LAK predicts that a substitutional C impurity at the B site in CrB-type NiB (25% C) has a density of states within about 0.4 eV of the Fermi level of 0.383 states/eV per atom.
WC gives orthorhombic Ti$_{5}$GeSi$_{2}$ (space group Fmmm, No. 69) a density of states within about 0.4 eV of the Fermi level of 1.035 states/eV per atom.
BEEF-vdW predicts that a substitutional Ga impurity at the In site in triclinic Sn$_{3}$In$_{2}$Mg$_{3}$ (space group P$\bar{1}$, No. 2) (1 in 8) has a density of states within about 0.4 eV of the Fermi level of 0.438 states/eV per atom.
optPBE-vdW predicts that a neutral Ga-on-S antisite in tetragonal GaCu$_{2}$BaS$_{4}$ (space group I$\bar{4}$2m, No. 121) (32-atom cell) has a density of states within about 0.4 eV of the Fermi level of 0.307 states/eV per atom.